Simulation summary

Within linear response in r²SCAN, TiNb4O5 (space group P4/mmm) (spin-orbit: if heavy) is found to have an electron-phonon mass enhancement parameter λ of 0.44. LiTiNbPd (space group P4/nmm) (spin-orbit: if heavy) was studied in linear response in r²SCAN, where its electron-phonon mass enhancement parameter λ equals 0.55. ScC (space group C2/c) was studied in linear response in PBEsol, where its electron-phonon mass enhancement parameter λ equals 0.56. Li3Pd2H7 (space group I4/mmm) (spin-orbit: if heavy) was studied in linear response in r²SCAN, where its electron-phonon mass enhancement parameter λ equals 0.42. Within linear response in PBEsol, NbBe2C2 (space group P6_3/mmc) is found to have an electron-phonon mass enhancement parameter λ of 0.79. ScZr2N3 (space group Immm) was studied in linear response in r²SCAN, where its electron-phonon mass enhancement parameter λ equals 0.51. Within linear response in r²SCAN, Nb2Ge (space group I4/mcm) is found to have an electron-phonon mass enhancement parameter λ of 0.72. Within linear response in PBEsol, La6YCd (space group Fm-3m) is found to have an electron-phonon mass enhancement parameter λ of 1.06. Li3CaB6C6 (space group P-31m) was studied in linear response in r²SCAN, where its electron-phonon mass enhancement parameter λ equals 0.87. Hf6NbN7 (space group R-3) was studied in linear response in r²SCAN, where its electron-phonon mass enhancement parameter λ equals 1.22. NaLaThRuAsO2Te (space group P4/nmm) was studied in linear response in r²SCAN, where its electron-phonon mass enhancement parameter λ equals 0.61. Within linear response in r²SCAN, La2SiO (space group P4/nmm) (spin-orbit: if heavy) is found to have an electron-phonon mass enhancement parameter λ of 0.35. Within linear response in r²SCAN, Ti8C5 (space group R-3m) is found to have an electron-phonon mass enhancement parameter λ of 0.18. Within linear response in PBEsol, Nb2Mo2C3 (space group C2/m) is found to have an electron-phonon mass enhancement parameter λ of 0.64. Within linear response in PBEsol, Zr2Nb4In (space group I4/mmm) is found to have an electron-phonon mass enhancement parameter λ of 1.06. Ti4N3 (space group Cmmm) was studied in linear response in r²SCAN, where its electron-phonon mass enhancement parameter λ equals 0.46. Within linear response in r²SCAN, MnGaSi (space group I4/mmm) is found to have an electron-phonon mass enhancement parameter λ of 0.34. Zr8N7 (space group P4/mmm) was studied in linear response in r²SCAN, where its electron-phonon mass enhancement parameter λ equals 0.65. Mo3S4 (space group R-3) was studied in linear response in r²SCAN, where its electron-phonon mass enhancement parameter λ equals 1.32. FeCo3Si8 (space group Pm-3m) (spin-orbit: if heavy) was studied in linear response in r²SCAN, where its electron-phonon mass enhancement parameter λ equals 0.67. Within linear response in r²SCAN, V6CoAl (space group Pm-3) (spin-orbit: if heavy) is found to have an electron-phonon mass enhancement parameter λ of 0.94. TiV2C3 (space group C2/m) was studied in linear response in r²SCAN, where its electron-phonon mass enhancement parameter λ equals 0.70. Within linear response in r²SCAN, CsCl-type FeSi is found to have an electron-phonon mass enhancement parameter λ of 0.06. Within linear response in r²SCAN, inverse perovskite La3InO (spin-orbit: if heavy) is found to have an electron-phonon mass enhancement parameter λ of 0.32. Within linear response in r²SCAN, Ti3TaS4 (space group P-6m2) is found to have an electron-phonon mass enhancement parameter λ of 0.23. LaSi2 (space group P4_2/mmc) was studied in linear response in r²SCAN, where its electron-phonon mass enhancement parameter λ equals 0.63. PdPb2Bi2 (space group P4/nmm) was studied in linear response in r²SCAN, where its electron-phonon mass enhancement parameter λ equals 1.59. trigonal Ti2C (space group R-3m) (spin-orbit: if heavy) was studied in linear response in r²SCAN, where its electron-phonon mass enhancement parameter λ equals 0.40. Within linear response in r²SCAN, NaSc2O3 (space group P-3m1) (spin-orbit: if heavy) is found to have an electron-phonon mass enhancement parameter λ of 0.88. Within linear response in PBEsol, V6CoGa (space group Pm-3) is found to have an electron-phonon mass enhancement parameter λ of 1.01. TiVC2 (space group Pmmn) (spin-orbit: if heavy) was studied in linear response in r²SCAN, where its electron-phonon mass enhancement parameter λ equals 0.80. Ru4ZnSi3 (space group P4/nbm) (spin-orbit: if heavy) was studied in linear response in r²SCAN, where its electron-phonon mass enhancement parameter λ equals 0.23.